## Fr2MnCdBrCl5 (space group Cm)
LDA+U results
remark: doubtful: it includes the strain energy of another functional's geometry
energy of mixing from Fr2Mn2BrCl5 and Fr2Cd2BrCl5 in the Amm2 structure: 0.847 meV/atom